{"compound": "AgHg2InTe4", "space_group": "I-42m", "system": "(001) surface", "method": "r2SCAN+rVV10", "surface energy [J/m2]": 0.23}
{"compound": "orthorhombic YbMgGe", "space_group": "Pnma, no. 62", "system": "(112) slab", "method": "r2SCAN", "surface energy [J/m2]": 0.95}
{"compound": "Sn2GeSi", "space_group": "I-42d", "system": "(001) surface", "method": "r2SCAN", "remark": "may be polar", "surface energy [J/m2]": 0.90}
{"compound": "orthorhombic holmium orthochromite (HoCrO3)", "space_group": "Pnma, no. 62", "system": "(301) slab", "method": "r2SCAN", "remark": "may be polar", "surface energy [J/m2]": 1.95}
{"compound": "La3BiS6", "space_group": "R-3", "system": "(21-31) surface", "method": "r2SCAN+rVV10", "surface energy [J/m2]": 0.64}
{"compound": "Zr2Cd", "space_group": "I4/mmm", "system": "(109) surface", "method": "r2SCAN", "surface energy [J/m2]": 1.56}
{"compound": "orthorhombic HfMoN2", "space_group": "Pnma, no. 62", "system": "(102) slab", "method": "r2SCAN", "surface energy [J/m2]": 2.15}
{"compound": "Zr3PtC", "space_group": "Cmcm", "system": "(010) surface", "method": "r2SCAN", "surface energy [J/m2]": 2.11}
{"compound": "Lu3InS6", "space_group": "Cmc21", "system": "(131) surface", "method": "r2SCAN+rVV10", "surface energy [J/m2]": 0.81}
{"compound": "monoclinic SnIrSe", "space_group": "P21/c, no. 14", "system": "(100) slab", "method": "r2SCAN", "surface energy [J/m2]": 1.07}
{"compound": "orthorhombic V2B3", "space_group": "Cmcm, no. 63", "system": "(101) slab", "method": "r2SCAN", "surface energy [J/m2]": 3.00}
{"compound": "Ho2HgPb3", "space_group": "Amm2", "system": "(113) surface", "method": "r2SCAN", "surface energy [J/m2]": 0.68}
{"compound": "FeOF", "space_group": "P42/m", "system": "(310) surface", "method": "r2SCAN+U", "surface energy [J/m2]": 0.56}
{"compound": "cubic Ga8As7P", "space_group": "F-43m, no. 216", "system": "(311) slab", "method": "r2SCAN", "surface energy [J/m2]": 0.91}
{"compound": "BaMgO2", "space_group": "P3121", "system": "(01-11) surface", "method": "r2SCAN", "surface energy [J/m2]": 1.08}
{"compound": "LuBeGe", "space_group": "P-6m2", "system": "(11-22) surface", "method": "r2SCAN", "surface energy [J/m2]": 1.63}
{"compound": "tetragonal Mn4Fe2Ga3", "space_group": "I4/mmm, no. 139", "system": "(109) slab", "method": "r2SCAN", "surface energy [J/m2]": 1.33}
{"compound": "orthorhombic ScBC", "space_group": "Cmcm, no. 63", "system": "(111) slab", "method": "r2SCAN", "surface energy [J/m2]": 1.28}
{"compound": "orthorhombic CaInBr3", "space_group": "Cmcm, no. 63", "system": "(011) slab", "method": "r2SCAN", "surface energy [J/m2]": 0.16}
{"compound": "orthorhombic Ba2Lu2O5", "space_group": "Ima2, no. 46", "system": "(110) slab", "method": "r2SCAN", "surface energy [J/m2]": 1.08}
{"compound": "monoclinic Mg2Cd2TeSe3", "space_group": "C2, no. 5", "system": "(30-1) slab", "method": "r2SCAN+rVV10", "surface energy [J/m2]": 0.52}
{"compound": "trigonal Ti2SnO6", "space_group": "P-31m, no. 162", "system": "(10-12) slab", "method": "r2SCAN+rVV10", "surface energy [J/m2]": 1.27}
{"compound": "cubic LiBi", "space_group": "Fm-3m, no. 225", "system": "(111) slab", "method": "r2SCAN+rVV10", "surface energy [J/m2]": 0.42}
{"compound": "orthorhombic NaPrPb", "space_group": "Pnma, no. 62", "system": "(210) slab", "method": "r2SCAN", "surface energy [J/m2]": 0.63}